Computed values

According to strained cells' levels (r2SCAN, without spin-orbit coupling), SiSe in P21/c (temperature: 600, bands: hse06, carriers: holes, doping: 19) has a holes' deformation potential of 2.3 eV.